{"formula": "baddeleyite (ZrO2)", "case": "interstitial O (O_i), charge +1, spin 1/2, about C1 symmetry, nucleus: Zr with 8 O at 2.05 to 2.79 Å, 2.79 Å from the atom with the most spin", "xc": "DD-PBE0 on HSE06 geometries", "remark": "this charge is never the stable one; the isotropic part lacks core polarization", "⁹¹Zr anisotropic hyperfine coupling constant b (A∥ = a + 2b) [MHz]": -2.18}